First-principles data

In₂AgAu₃Sn₃ (space group P3m1, trigonal), sheared by +2.25% between the [112̄0] and [0001] axes | OFR2 (remark: doubtful) | density of states within about 0.2 eV of the Fermi level 0.298 states/eV per atom
IrPt₁₂Ga₃ (space group P4/mmm, tetragonal) | DFT (r2SCAN) (remark: doubtful: a missing or small moment may come from starting with too little spin, or none) | net magnetic moment 0.00 μB/atom
In₄AsPSb₂ (space group I4̄, tetragonal), sheared by +2.25% between the [001] and [110] axes | hybrid DFT (HSE06) | calculated band gap 0.43 eV
marcasite iron disulfide (space group Pnnm, orthorhombic) | GW (G0W0 from PBE) | calculated band gap 0.91 eV
Cr4Ge2CN (space group P-3m1), spins alternating (11-20) planes | DFT (r2SCAN) | volume 11.7 Å³/atom
NbNi3Te4 (space group P-43m) | PBEsol+DMFT | largest lasting moment of a d shell in the paramagnet 0.191 μB | largest instantaneous moment of a d shell 1.745 μB | mass enhancement of the quasiparticles 1.461
LaRhSi₂ (space group Cmcm, orthorhombic), uniaxial [010] strain of -1% | MACE-MPA-0 (machine-learned potential) | energy relative to the unstrained cell 0.779 meV/atom | uniaxial stress, positive in tension -1.274 GPa
Y₄Cu₂ZnGa (space group R3̄m, rhombohedral) | DFT (PBEsol) | elastic constant C33 121.1 GPa | elastic constant C44 29.82 GPa | Poisson's ratio (Hill average) 0.308 | longitudinal speed of sound in a polycrystal 4.374 km/s | transverse speed of sound in a polycrystal 2.303 km/s | elastic Debye temperature 277.4 K